compound; symmetry; case; method; result
SiGe; P6̄m2; ε_[112̄0] = -2%, uniaxial; PBEsol; "lattice parameter a 3.898 Å; c lattice constant 6.457 Å; theoretical density 3.988 g/cm³; avg. NN distance rNN 2.369 Å; shortest bond length from Si to its first coordination sphere 2.361 Å; distance from silicon to the furthest atom in its first coordination sphere 2.392 Å"
HfVTi2O8; Cmm2; -0.5% biaxial strain in the (100) plane; PBEsol; "lattice parameter a 6.541 Å; length of lattice vector b 6.560 Å; c lattice constant 5.981 Å; theoretical density 5.864 g/cm³; avg. NN distance rNN 1.943 Å; shortest bond length from Hf to its first coordination sphere 2.055 Å"
SnTi₂Ba₃O₉; P4/mmm; -; PBE; "lattice parameter a 4.081 Å; c lattice constant 12.20 Å; theoretical density 6.300 g/cm³; avg. NN distance rNN 2.180 Å; shortest bond length from Ba to its first coordination sphere 2.846 Å; distance from barium to the furthest atom in its first coordination sphere 2.945 Å"
Zn₄CoO₅; P3m1; -; PBE+U; "lattice parameter a 3.286 Å; c lattice constant 26.49 Å"